Computed values

With CCSD(T)//ωB97X-D3(BJ), we obtain for the gas-phase dissociative ionization e⁻ + InF2Cl → InF2 + Cl⁺ + 2 e⁻ (remark: not checked against measurements) a thermodynamic energy threshold E_thr at 0 K of 16.52 eV.
Calculations on gaseous MoOBr3⁺ (singlet, cation of: tribromooxomolybdenum) with ωB97X-D3(BJ) yield a r(Mo-O) of 1.623 Å, a molybdenum–bromine distance (centre to ligand) of 2.302 Å, a θ(Br–Mo–Br) of 111 deg and an angle between the Mo–Br and Mo–O bonds of 108 deg.